First-principles data

r²SCAN+rVV10 predicts that Sc2SeTe2 in R-3m has a formation energy of -1.56 eV/atom.

HSE06 predicts that TiLa3O in Pm-3m (remark: doubtful: it includes the strain energy of another functional's geometry) has a formation energy of -0.92 eV/atom.

RPA@r²SCAN predicts that tantalum diphosphide in P6/mmm has a formation energy of 0.29 eV/atom.

vdW-DF2 gives Nb3Hf2Ta3C8 in P2/m (remark: doubtful: it includes the strain energy of another functional's geometry) a formation energy of -0.64 eV/atom.

RPA@r²SCAN predicts that PtNi2Ti in P4/mmm (remark: doubtful: it includes the strain energy of another functional's geometry) has a formation energy of -0.63 eV/atom.

r²SCAN gives Al2GaIn3P6 in C222 a formation energy of -0.50 eV/atom.

rev-vdW-DF2 gives Mo3SSe5 in Cm a formation energy of -0.74 eV/atom.

HSE06 gives Cu5MgBaP2 in P4/mmm (remark: doubtful: it includes the strain energy of another functional's geometry) a formation energy of -0.42 eV/atom.

r²SCAN gives MoCaF6 in R-3m a formation energy of -3.17 eV/atom.

PET-OMAD-S (machine-learned potential) predicts that HfZr2Zn3 in I4/mmm (I4/mmm order with 67% unlike pairs) has a formation energy of -0.28 eV/atom.

OFR2 gives Hg4Mg3Se7 in R3m (R3m ordered phase, 29% dissimilar pairs) (remark: doubtful: it includes the strain energy of another functional's geometry) a formation energy of -0.68 eV/atom.

r²SCAN+rVV10 gives Cu3RuNi in Imm2 (remark: doubtful: it includes the strain energy of another functional's geometry) a formation energy of 0.15 eV/atom.

optB88-vdW gives SnVSe2Te2 in P2/m (remark: not the ground state; doubtful: it includes the strain energy of another functional's geometry) a formation energy of -0.32 eV/atom.

AM05 gives Sc2PSbO8 in Cmmm (remark: doubtful: it includes the strain energy of another functional's geometry) a formation energy of -2.36 eV/atom.

SevenNet-0 (machine-learned potential) predicts that SnNi2Ba2 in C2/c has a formation energy of -0.25 eV/atom.

RPA@r²SCAN gives Ni4TiSi3 in Cmm2 (remark: doubtful: it includes the strain energy of another functional's geometry) a formation energy of -0.32 eV/atom.

WC predicts that AuCaSb in P63mc (remark: doubtful: it relaxed to a cell whose proportions differ from the given one's by over 8%) has a formation energy of -0.82 eV/atom.

r²SCAN predicts that MoPbBa2O6 in C2/m has a formation energy of -2.48 eV/atom.

SevenNet-l3i5 (machine-learned potential) predicts that Mn2SeTe in Pmmn (remark: not the ground state) has a formation energy of -0.22 eV/atom.

LAK gives AlIn4N2Sb3 in Imm2 (remark: doubtful: it includes the strain energy of another functional's geometry) a formation energy of 0.02 eV/atom.

PBEsol predicts that Pd6VNb in P-6m2 has a formation energy of -0.35 eV/atom.

HSE06 gives Zn3MgS4 in P-43m a formation energy of -1.12 eV/atom.

HSE06 gives V2Sn3S6Se4 in P3m1 (remark: doubtful: it includes the strain energy of another functional's geometry) a formation energy of -0.57 eV/atom.

PBEsol gives ZnPd4Sr2Ge3 in P-4m2 a formation energy of -0.70 eV/atom.

HSE06 gives LuLi3As2 in P-3m1 a formation energy of -1.11 eV/atom.

RPA@r²SCAN predicts that CClSb in I4mm has a formation energy of 1.12 eV/atom.

PBEsol gives BiPTe in Pnma a formation energy of 0.06 eV/atom.

RPA@r²SCAN gives In2CN2O2 in P-3m1 (remark: doubtful: it includes the strain energy of another functional's geometry) a formation energy of -0.77 eV/atom.

MACE-MPA-0 (machine-learned potential) gives HfZrSi4C6 in Cm a formation energy of -0.04 eV/atom.

LDA predicts that InAlAgLiS4 in I-4 has a formation energy of -0.94 eV/atom.

r²SCAN+SOC predicts that Zn2AuPd5Ca8 in Fmm2 (Fmm2 ordered phase, 33% dissimilar pairs) (remark: doubtful: it includes the strain energy of another functional's geometry) has a formation energy of -0.63 eV/atom.

r²SCAN gives CuYbGe in P63/mmc a formation energy of -0.64 eV/atom.